Crystal; Symmetry; Method; Result
YFeNi4; Cmmm; DFT-r2SCAN; "⟨V_Bader⟩(Y) 14.2 Å^3; ⟨V_Bader⟩(Fe) 12.8 Å^3; ⟨V_Bader⟩(Ni) 13.7 Å^3"
orthorhombic AlAu3Mg2La3; Amm2, No. 38; DFT-r2SCAN; "⟨V_Bader⟩(La) 23.8 Å^3; ⟨V_Bader⟩(Mg) 9.2 Å^3; ⟨V_Bader⟩(Au) 38.0 Å^3; ⟨V_Bader⟩(Al) 18.7 Å^3"
orthorhombic Zn8Ru3Y3; Immm, No. 71; DFT-r2SCAN; "⟨V_Bader⟩(Y) 15.6 Å^3; ⟨V_Bader⟩(Ru) 18.8 Å^3; ⟨V_Bader⟩(Zn) 17.2 Å^3"
tetragonal Zn4Au3La2Ge; P-4m2, No. 115; DFT-r2SCAN; "⟨V_Bader⟩(La) 22.6 Å^3; ⟨V_Bader⟩(Au) 26.0 Å^3; ⟨V_Bader⟩(Zn) 15.0 Å^3; ⟨V_Bader⟩(Ge) 21.4 Å^3"